Computed values

HSE06-D3(BJ) on r2SCAN+rVV10 geometries run on one N2 molecule on free-standing monolayer h-BN with a triangular 16-atom hole (ten B and six N) whose 12 rim atoms are replaced by O, the relaxed defect's two sides differ, and one is called the upper, in its physisorption well on the way in from above finished: calculated occupied–unoccupied gap at the Brillouin-zone centre (112-atom periodic sheet) = 6.05 eV